Simulation summary

ωB97M-V/C-PCM//B3LYP-D4 with no outer waters gives the aqueous equilibrium [Cu(H2O)6]²⁺ + H3SiO4⁻ ⇌ [Cu(H3SiO4)(H2O)5]⁺ + H2O (ligand, in any protonation state: silicate) (remark: the same calculation in ωB97M-V/SMD missed its lab check) a log10 of the binding constant at 25 °C of 18.8.
PBE0-D3(BJ)/SMD//B3LYP-D4 with 12 explicit outer waters predicts that the aqueous equilibrium [VF3(H2O)3] + F⁻ ⇌ [VF4(H2O)2]⁻ + H2O (remark: the same calculation in ωB97M-V/SMD missed its lab check; the method's mean absolute error on like measurements is 2.2 log units) has a log10 of the binding constant at 25 °C of 1.5.
LC-ωPBE-D3(BJ)/SMD//B3LYP-D4 with no outer waters predicts that the aqueous equilibrium [Au(H2O)4]³⁺ + C2H8N2 ⇌ [Au(C2H8N2)(H2O)2]³⁺ + 2 H2O (ligand, in any protonation state: ethylenediamine) (remark: the same calculation in ωB97M-V/SMD missed its lab check; the method's mean absolute error on like measurements is 8.8 log units) has a log10 of the binding constant at 25 °C of 50.0.
DLPNO-CCSD(T)/CBS//B3LYP-D4 plus ωB97M-V/SMD solvation with no outer waters predicts that the aqueous equilibrium [In(H2O)6]³⁺ + C3H6NO2⁻ ⇌ [In(C3H6NO2)(H2O)4]²⁺ + 2 H2O (ligand, in any protonation state: L-alaninate) (remark: the same calculation in ωB97M-V/SMD missed its lab check; the method's mean absolute error on like measurements is 9.5 log units) has a log10 of the binding constant at 25 °C of 20.7.
r2SCAN-D4/SMD//B3LYP-D4 with no outer waters predicts that the aqueous-phase complex formation step [VOF(H2O)4]⁺ + F⁻ ⇄ [VOF2(H2O)3] + H2O (remark: the same calculation in ωB97M-V/SMD missed its lab check; the method's mean absolute error on like measurements is 8.8 log units) has a log10 of the binding constant at 25 °C of 20.3.
ωB97M-V/C-PCM//B3LYP-D4 with no outer waters predicts that the aqueous equilibrium [MnF5]²⁻ + F⁻ ⇌ [MnF6]³⁻ (remark: the same calculation in ωB97M-V/SMD missed its lab check) has a log10 of the binding constant at 25 °C of -0.5.
ωB97M-V/C-PCM//B3LYP-D4 with no outer waters gives the aqueous complexation reaction Au(H2O)2⁺ + C2H2N3⁻ = Au(C2H3N3)(OH)⁰ + H2O (ligand, in any protonation state: 1,2,4-triazole) (remark: the same calculation in ωB97M-V/SMD missed its lab check) a log10 of the binding constant at 25 °C of 23.3.
r2SCAN-D4/SMD//B3LYP-D4 with 12 explicit outer waters predicts that the aqueous-phase ligand exchange [Zn(H2O)6]²⁺ + C2H2N3⁻ → [Zn(C2H2N3)(H2O)5]⁺ + H2O (ligand, in any protonation state: 1,2,4-triazole) (remark: the same calculation in ωB97M-V/SMD missed its lab check; the method's mean absolute error on like measurements is 1.9 log units) has a log10 of the binding constant at 25 °C of 5.2.
PBE0-D3(BJ)/SMD//B3LYP-D4 with 12 explicit outer waters gives the reaction [Zn(C3H4N2)(H2O)5]²⁺ + C3H4N2 ⇌ [Zn(C3H4N2)2(H2O)4]²⁺ + H2O in aqueous solution (ligand, in any protonation state: pyrazole) (remark: the same calculation in ωB97M-V/SMD missed its lab check; the method's mean absolute error on like measurements is 2.2 log units) a log10 of the binding constant at 25 °C of 2.2.
ωB97M-V/SMD//B3LYP-D4 with no outer waters gives the reaction [Cu(H2O)6]²⁺ + C6H4O2²⁻ ⇌ [Cu(C6H4O2)(H2O)2] + 4 H2O in aqueous solution (ligand, in any protonation state: catecholate) (remark: this method missed its lab check; the method's mean absolute error on like measurements is 8.1 log units; a ligand is largely a radical, so the oxidation state is only formal) a log10 of the binding constant at 25 °C of 29.4 and a standard Gibbs energy of reaction at 25 °C of -167.7 kJ/mol.
ωB97M-V/SMD//B3LYP-D4 with no outer waters predicts that the reaction [Ni(H2O)6]²⁺ + C3H6NO3⁻ ⇌ [Ni(C3H6NO3)(H2O)4]⁺ + 2 H2O in aqueous solution (ligand, in any protonation state: L-serinate) (remark: this method missed its lab check; the method's mean absolute error on like measurements is 8.1 log units) has a log10 of the binding constant at 25 °C of 14.4 and a standard Gibbs energy of reaction at 25 °C of -81.9 kJ/mol.
r2SCAN-D4/SMD//B3LYP-D4 with 12 explicit outer waters predicts that the reaction [Cu(H2O)6]²⁺ + CHN4⁻ ⇌ [Cu(CHN4)(H2O)4]⁺ + 2 H2O in aqueous solution (ligand, in any protonation state: tetrazolate) (remark: the same calculation in ωB97M-V/SMD missed its lab check; the method's mean absolute error on like measurements is 1.9 log units) has a log10 of the binding constant at 25 °C of 5.8.